Calculated properties

| Formula | System | Method | Remark | a-axis optical effective mass of the pure host with the Fermi level rigidly shifted to give the same electron density [m₀] | m*_opt along b (rigid-band model of the undoped host at the same electron density) [m₀] | c-axis optical effective mass of the undoped host at the same electron density in the rigid-band approximation [m₀] |
|---|---|---|---|---|---|---|
| MgZnO2:Ga (Pmc2₁, No. 26) with Ga substituting for 3.12% of the Zn (6.6×10²⁰ cm⁻³) | ordered alloy phase, periodic dopants in the neutral charge state, undoped r2SCAN lattice vectors, spin-orbit effects omitted | TASK on r²SCAN geometries | the same calculation in HSE06 missed its lab check | 0.446 | 0.473 | 0.458 |
| MgZnO2 (Pmc21) with Cl on 6.25% of the O sites (2.6×10²¹ cm⁻³) | ordered alloy, periodic array of neutral dopants, site beside 2 Mg and 2 Zn, at the undoped r2SCAN lattice, site symmetry m, no spin-orbit coupling | DFT-r2SCAN | the same calculation in HSE06 missed its lab check; another form is close in energy, and other methods may prefer it | 0.591 | 0.612 | 0.599 |